Simulation summary

| Compound | Space group | Functional | Volume [Å3/atom] |
|---|---|---|---|
| Mg3Cu2Zn2P4 | P-3m1 | r2SCAN meta-GGA | 16.3 |
| RbBa2PuO6 | P21/c | r2SCAN meta-GGA | 18.5 |
| Ac2FeRhO6 | P21/c | r2SCAN+U | 12.8 |
| La2Ag3ZnGa4 | P-4m2 | r2SCAN meta-GGA | 20.8 |
| Mg3Au12In | #123 | r2SCAN meta-GGA | 17.6 |
| Rb3Sc2F9 | #167 | r2SCAN meta-GGA | 16.7 |
| LaPtAl3 | #107 | r2SCAN meta-GGA | 20.4 |
| Cd2PuO5 | #63 | r2SCAN+U | 15.8 |
| Sr3SnBi4 | Pmn21 | r2SCAN+rVV10 | 33.4 |
| C13H14N2O6S | #2 | r2SCAN+rVV10 | 8.8 |
| Tl3V2Br9 | P63/mmc | r2SCAN+U+rVV10 | 29.5 |
| C20H10ClN5OS | #2 | r2SCAN+rVV10 | 11.0 |
| Cu2SnTe3 | Cc | r2SCAN+rVV10 | 28.2 |
| K2GeF8 | #12 | r2SCAN meta-GGA | 15.5 |
| CsReCl6 | C2/c | r2SCAN+rVV10 | 27.0 |
| Ga5Al | #11 | r2SCAN meta-GGA | 18.0 |
| DySBr | #59 | r2SCAN+rVV10 | 28.9 |
| Nb3VTe8 | P-6m2 | r2SCAN+rVV10 | 27.1 |
| Cr3FeIr12 | P4/mmm | r2SCAN meta-GGA | 13.8 |
| CsKSiSe2S | #12 | r2SCAN+rVV10 | 32.0 |
| NaTl3Mn2Cl9 | #164 | r2SCAN+U+rVV10 | 24.9 |
| Sr5Ga2Bi | #140 | r2SCAN meta-GGA | 35.9 |
| Sc3Zn2Al2 | #12 | r2SCAN meta-GGA | 18.2 |
| KPdAsS4 | #140 | r2SCAN+rVV10 | 26.8 |